First-principles data

Formula	Space group	Functional	Electronic density of states near the Fermi level (within about 0.4 eV) [states/eV per atom]
C4HfNb2W	Cm	DFT-HSE06	0.266